DFT results

With HSE06, we obtain for Ca3CdO4 (space group Cmmm) a theoretical VBM–CBM gap of 4.2 eV. With r2SCAN, we obtain for Sr2RuTaO6 (space group P21/c) a theoretical VBM–CBM gap of 0.2 eV. Calculations on Sb2Cl7F3 (space group C2) with HSE06 yield a theoretical VBM–CBM gap of 3.1 eV. Calculations on YNbN2 (space group P63/mmc) with HSE06 yield a theoretical VBM–CBM gap of 0.3 eV. With r2SCAN, we obtain for TiSn9O20 (space group Cmmm) a theoretical VBM–CBM gap of 2.0 eV. Calculations on Cs2CdSnTe4 (space group I-42m) with HSE06 yield a theoretical VBM–CBM gap of 1.7 eV. With an optimally tuned hybrid, we obtain for AlSiCN (space group Pmn21) a theoretical VBM–CBM gap of 4.5 eV. Calculations on delta-AuSn (space group P63/mmc) with r2SCAN yield a theoretical VBM–CBM gap of 0.0 eV. In the lab, it shows a band gap of 0 eV (B8_1, a metal, no gap).